Simulation summary

formula	method	d-band center ε_d (top-layer Cu, vs. E_F) [eV]
Cu(110) under 3% of biaxial tension	r2SCAN+rVV10	-2.35